- indium gallium oxide (amorphous, 1 In per 5 Ga), Ga atom (neighbours O at 1.85, 1.86, 1.90 and 1.92 Å; H at 2.06 Å; nearest metal Ga at 3.00 Å; 2.06 Å from the defect) at an O vacancy holding two H (charge +1; as two H on metals; the missing O was bonded to 1 In and 3 Ga; nearest metals Ga at 2.1 Å, Ga at 2.3 Å, In at 2.3 Å, Ga at 2.9 Å and In at 3.6 Å): HSE06 on r2SCAN geometries (remark: a learned potential made the glass; the structure isn't a minimum in HSE06; this form is never the stable one in HSE06) site-projected s spin magnetisation (PAW sphere) -0.006 electrons, p contribution to the atom's net spin in its projector augmented-wave (PAW) sphere 0.004 electrons, d spin density integrated over the atom's PAW sphere 0.016 electrons
- amorphous multicomponent oxide with In, Ga and Zn cations in a mole ratio of 1:3:6, In atom (neighbours O at 2.09, 2.13, 2.14, 2.23 and 2.26 Å; nearest metal Zn at 3.26 Å; 2.48 Å from the defect) at an O vacancy (charge +1; the missing O was bonded to 1 In, 2 Ga and 1 Zn; nearest metals Ga at 1.7 Å, Zn at 1.9 Å, In at 2.5 Å, Ga at 2.7 Å and Ga at 3.0 Å): HSE06 on r2SCAN geometries (remark: a learned potential made the glass; it may ionize in a larger cell; this form is never the stable one in HSE06) site-projected s spin magnetisation (PAW sphere) 0.019 electrons, p contribution to the atom's net spin in its projector augmented-wave (PAW) sphere 0.002 electrons, d spin density integrated over the atom's PAW sphere 0.003 electrons
- amorphous multicomponent oxide with In, Ga and Zn cations in a mole ratio of 5:1:6, In atom (neighbours O at 2.04, 2.05, 2.07 and 2.17 Å; nearest metal Zn at 2.92 Å; 2.27 Å from the defect) at an O vacancy (charge +1; the missing O was bonded to 1 In and 2 Zn; nearest metals Zn at 1.9 Å, Zn at 1.9 Å, In at 2.3 Å, Zn at 2.8 Å and Zn at 3.1 Å): LAK on r2SCAN geometries (remark: a learned potential made the glass; it may ionize in a larger cell; this form is never the stable one in HSE06) site-projected s spin magnetisation (PAW sphere) 0.005 electrons, p contribution to the atom's net spin in its projector augmented-wave (PAW) sphere 0.006 electrons, d spin density integrated over the atom's PAW sphere 0.005 electrons
- amorphous multicomponent oxide with In, Ga and Zn cations in a mole ratio of 2:1:2, O atom (neighbours In at 2.08 Å (which has 5 O), In at 2.09 Å (5 O), In at 2.18 Å (6 O); 2.96 Å from the defect) at an O vacancy (charge +1; the missing O was bonded to 3 In and 1 Ga; nearest metals Ga at 1.8 Å, In at 2.4 Å, In at 2.4 Å, In at 2.5 Å and Ga at 3.6 Å): LAK on r2SCAN geometries (remark: a learned potential made the glass; this form is never the stable one in HSE06) site-projected s spin magnetisation (PAW sphere) 0.005 electrons, p contribution to the atom's net spin in its projector augmented-wave (PAW) sphere 0.043 electrons